compound  symmetry  method  formation energy [eV/atom]
tetragonal Nb2WCN2  I4mm  DFT (r2SCAN)  -0.60
HgP4  P21/c  DFT (PBEsol)  0.03
SrBaTi2O6  Amm2  revPBE  -3.12
L11 CuPt  R-3m  DFT (r2SCAN)  -0.19